Formula, Case, Functional, Remark, Closest F–Zn contact distance to the surface [angstrom], d_max(F–Zn_surf) [angstrom], Height z (z = 0 at the top heavy atom of the adsorbate-free surface) [angstrom]
"fluorinated wurtzite ZnO(10-10), with 11.9 F per nm²", "F atom (bonded to 3 Zn of the surface) of reacted HF (split into F (on Zn) and H (on O)), coverage 0.75 per nm²", r2SCAN+rVV10, "the surface is metastable, as it has a lower form; other products may be lower", 1.98, 2.10, -1.5